Calculated properties

Crystal  lab value  Theory  Result
film of AgCl(110) [Fm-3m] on CaSnO3(01-12) [R-3], coincidence cell 4  -  r2SCAN+rVV10 with HSE06 band edges  valence band lineup (AgCl measured from CaSnO3) 1.39 eV; conduction band lineup (AgCl measured from CaSnO3) -1.06 eV
film of CuBr(110) [F-43m] on GaP(110) [F-43m]  -  r2SCAN+rVV10 with HSE06 band edges  valence band lineup (CuBr measured from GaP) -0.172 eV; conduction band lineup (CuBr measured from GaP) -0.197 eV
Pnma MoO3(100) on F-43m AlSb(110)  -  r2SCAN+rVV10 with HSE06 band edges  valence band lineup (MoO3 measured from AlSb) -2.09 eV; conduction band lineup (MoO3 measured from AlSb) -0.439 eV
film of MgPdF6(01-12) [R-3] on RbI(110) [Fm-3m]  -  r2SCAN+rVV10 with HSE06 band edges  valence band lineup (MgPdF6 measured from RbI) -3.43 eV; conduction band lineup (MgPdF6 measured from RbI) -3.80 eV
film of PbO(100) [Pbcm] on YScO3(110) [Pnma]  -  r2SCAN+rVV10 with HSE06 band edges  valence band lineup (PbO measured from YScO3) 0.660 eV; conduction band lineup (PbO measured from YScO3) -2.74 eV
film of Ca4P2O(001) [I4/mmm] on Ge(100) [Fd-3m]  -  r2SCAN+rVV10 with HSE06 band edges  valence band lineup (Ca4P2O measured from Ge) -1.37 eV; conduction band lineup (Ca4P2O measured from Ge) -0.00224 eV
film of ZnSiN2(010) [Pna2_1] on Si2N2O(110) [Cmc2_1]  -  r2SCAN+rVV10 with HSE06 band edges  valence band lineup (ZnSiN2 measured from Si2N2O) 0.743 eV; conduction band lineup (ZnSiN2 measured from Si2N2O) -1.03 eV
film of MgGeP2(001) [I-42d] on SrTiO3(100) [Pm-3m], coincidence cell 2  -  r2SCAN+rVV10 with HSE06 band edges  valence band lineup (MgGeP2 measured from SrTiO3) 2.90 eV; conduction band lineup (MgGeP2 measured from SrTiO3) 1.65 eV
film of BaAgP(10-10) [P6_3/mmc] on BaS(100) [Fm-3m]  -  r2SCAN+rVV10 with HSE06 band edges  valence band lineup (BaAgP measured from BaS) 2.08 eV; conduction band lineup (BaAgP measured from BaS) -0.248 eV
film of ZrS2(0001) [P-3m1] on Cu2CdSnTe4(001) [I-42m]  -  r2SCAN+rVV10 with HSE06 band edges  valence band lineup (ZrS2 measured from Cu2CdSnTe4) -1.23 eV; conduction band lineup (ZrS2 measured from Cu2CdSnTe4) -0.0762 eV
film of InSb(110) [F-43m] on Mg2Sn(110) [Fm-3m]  -  r2SCAN+rVV10 with HSE06 band edges  valence band lineup (InSb measured from Mg2Sn) -0.524 eV; conduction band lineup (InSb measured from Mg2Sn) -0.348 eV
film of SiO2(101) [P4_32_12] on Si(110) [Fd-3m], coincidence cell 3  the interface of Si with SiO2 (amorphous): conduction band offset 3.15 eV (SiO2's edge is the higher, film, internal photoemission); the interface of SiO2 with Si: valence band offset 4.5 eV (Si's edge is the higher, thermally grown amorphous SiO2 on crystalline Si)  r2SCAN+rVV10 with HSE06 band edges  valence band lineup (SiO2 measured from Si) -3.95 eV; conduction band lineup (SiO2 measured from Si) 2.53 eV